Calculations on Ba1 I1 Sb1 Sr1 [R3m] with PET-OMat-S (machine-learned potential) yield an E_form of -1.4 eV/atom.
Calculations on Fr2 I2 K2 O1 [I4/mmm] with optPBE-vdW yield an E_form of -1.6 eV/atom.
With HSE06 hybrid DFT, we obtain for Al1 Au2 Ta1 [P6₃/mmc] an E_form of 0.0 eV/atom.
With DFT-LDA, we obtain for sodium bismuth tetrafluoride [P4/mmm] an E_form of -2.9 eV/atom.
Calculations on Al8As7N [F-43m] with GGA-PBEsol yield an E_form of -0.4 eV/atom.
Calculations on Ga2TeSe [R-3m] with PET-OMAD-S (machine-learned potential) yield an E_form of -0.3 eV/atom.
With vdW-DF2, we obtain for LaPt3P [P4mm] an E_form of -1.0 eV/atom.
Calculations on Ba1 Mg4 Sr1 [F4̄3m] with MS0 yield an E_form of -0.1 eV/atom.
With GGA-PBEsol, we obtain for Pd1 Pt1 Ta2 [Cmmm] an E_form of -0.5 eV/atom.
Calculations on Mg3 Rh4 Ti1 [P4/mmm] with AM05 yield an E_form of -0.6 eV/atom.
With GGA-PBEsol, we obtain for Mo5 Ta3 [Amm2] an E_form of -0.1 eV/atom.
With r²SCAN+D3(BJ)-ATM, we obtain for digallium trisulfide [Cmc2₁] an E_form of -0.8 eV/atom. In experiments on Ga2S3 (Cc), the formation enthalpy is -122.8 kcal/mol (298 K).
Calculations on Ti2SnO6 [Ima2] with MACE-MPA-0 (machine-learned potential) yield an E_form of -2.6 eV/atom.
Calculations on Al2 Hf1 N1 [Immm] with r2SCAN meta-GGA yield an E_form of -0.6 eV/atom.
With GGA-PBEsol, we obtain for Al1 Ga1 In2 S4 [P1] an E_form of -0.7 eV/atom.
With SCAN, we obtain for C2 Ga2 Hf3 Zr1 [P3m1] (remark: doubtful: it includes the strain energy of another functional's geometry) an E_form of -0.9 eV/atom.
With BEEF-vdW, we obtain for F5 La1 Sr1 [C2/c] an E_form of -4.2 eV/atom.
With r2SCAN meta-GGA, we obtain for Al1 In1 Ti4 [P6̄m2] an E_form of -0.3 eV/atom.
With r2SCAN meta-GGA, we obtain for Au4 Br3 Cl1 Se4 [P1] an E_form of -0.2 eV/atom.
Calculations on nickel monoaluminide [P2₁3] with GGA-PBEsol yield an E_form of -0.6 eV/atom. Experimentally, NiAl (Pm-3m) has a formation enthalpy of -118.4 kJ/mol, or -0.6136 eV/atom.
With rev-vdW-DF2, we obtain for C3 Mo4 Si1 [Pmm2] (remark: doubtful: it includes the strain energy of another functional's geometry) an E_form of 0.0 eV/atom.
Calculations on Au1 Ti1 Zr1 [Imma] with vdW-DF2 (remark: doubtful: it includes the strain energy of another functional's geometry) yield an E_form of -0.2 eV/atom.
Calculations on Mo1 Ni1 [Pmma] with HSE06 hybrid DFT yield an E_form of 0.1 eV/atom.
Calculations on kesterite Ag₂ZnGeSe₄ with MS0 yield an E_form of -0.3 eV/atom.